When conversion of surface-bound cyclo[C(CHCH)CHCHCHCHCH] to cyclo[C(CHC)CHCHCHCHCH] by O adatoms, with OH* as co-product, on Mo(111) is calculated with r2SCAN+rVV10//rev-vdW-DF2 (remark: the same calculation in rev-vdW-DF2 missed its lab check), the ΔE‡ from the separately adsorbed reactants is 0.68 eV.